BaMgTe<sub>2</sub>O<sub>7</sub> [Ama2, No. 40] by r2SCAN meta-GGA => effective mass of the electron polaron 3.3 mₑ
Sn3WO6 [C2/c] by r2SCAN+rVV10 and r2SCAN => effective mass of the electron polaron 2.8 mₑ
Ba2BiInSe5 [Cmc21] by r2SCAN with spin–orbit coupling => σ<sub>a</sub>/τ (undoped, 600 K) 2.7e-05 ×10¹⁸ per Ω m s, intrinsic electrical conductivity in the b direction divided by the relaxation time at 600 K 2.4e-06 ×10¹⁸ per Ω m s, intrinsic electrical conductivity in the c direction divided by the relaxation time at 600 K 1.1e-05 ×10¹⁸ per Ω m s
Ba(H2PO2)2 [Ccce] by r2SCAN+rVV10 and r2SCAN => hole polaron effective mass 6.8 mₑ
RbCrVI<sub>6</sub> [P312, No. 149] by r2SCAN with spin–orbit coupling => m<sub>orb</sub>(V) for M ∥ c 0.003 μ_B, m<sub>orb</sub>(I) for M ∥ c 0.015 μ_B, orbital magnetic moment of iodine with spins along [1 −1 0] 0.014 μ_B
LaPt on a-SiO<sub>2</sub> by r2SCAN meta-GGA (remark: a learned potential made the glass) => work of separation with slabs frozen at the interface geometry 1.618 J m⁻²
CaNi<sub>3</sub>(CO<sub>3</sub>)<sub>4</sub> [R32, No. 155], T = 600 K by r2SCAN+U => heat-capacity-weighted anharmonic linewidth (% of frequency) 4.9
Sc<sub>4</sub>AuC<sub>2</sub> [Cmcm, No. 63], Mössbauer hyperfine parameters of 197Au by r2SCAN meta-GGA => QS(Au) -1.06 mm/s, EFG tensor eigenvalue V<sub>zz</sub> for Au -9.02 ×10²¹ V/m², asymmetry parameter η of the Au EFG tensor 0.83
Rb<sub>2</sub>RhF<sub>8</sub> [C2/m, No. 12] by r2SCAN meta-GGA => E<sub>VBM</sub> − E<sub>VBM</sub>(opposite spin) 0.01 eV
Rb<sub>2</sub>IrBr<sub>4</sub>F<sub>2</sub> [I4/mmm, No. 139] by r2SCAN+rVV10 => theoretical SOC-corrected band gap 0.35 eV
RbNa2CrF8 [P-1] by r2SCAN+U => m*<sub>DOS</sub> (electrons) 18 mₑ, effective density of states at the conduction band edge at 300 K 1.9e+21 cm^-3, energy distance to the next-lowest conduction band with the same spin orientation 0.00 eV, energy of the opposite-spin conduction band minimum above the CBM 0.27 eV, m<sub>h</sub> 11 mₑ, hole density-of-states effective mass 6.0 mₑ
La2NiAu [Pmn21], 197Au Mössbauer spectrum by r2SCAN meta-GGA => QS(Au) 2.51 mm/s, EFG tensor eigenvalue V<sub>zz</sub> for Au 22.9 ×10²¹ V/m², asymmetry parameter η of the Au EFG tensor 0.43
CuGaTe<sub>2</sub> [P3m1, No. 156], hole-type charge carriers by HSE06 with spin–orbit coupling => maximum power factor divided by relaxation time at 300 K 4.0 ×10¹⁰ W/(m K² s), maximum power factor divided by relaxation time at 600 K 7.5 ×10¹⁰ W/(m K² s), maximum power factor divided by relaxation time at 900 K 17 ×10¹⁰ W/(m K² s)
SrTiSiO<sub>5</sub> [C2/c, No. 15], Nb atom occupying a Ti lattice site, under the most favorable growth conditions for the defect by r2SCAN with HSE06 band edges (remark: further charges may be stable) => formation energy for E<sub>F</sub> in the middle of the band gap -1.55 eV
Cu<sub>2</sub>GaRuO<sub>4</sub> [P-3m1, No. 164] by r2SCAN meta-GGA => volume 11.2 Å3/atom
Co<sub>3</sub>Ni [P-6m2, No. 187] by r2SCAN with spin–orbit coupling => MCA constant 0.26 MJ/m³, magneto-crystalline anisotropy energy E<sub>MCA</sub> 0.017 meV per magnetic atom, magnetocrystalline anisotropy field μ₀H_A 0.38 T, magnetic hardness parameter √(K/(μ₀M_s²)) 0.34, theoretical maximum energy product 393 kJ/m³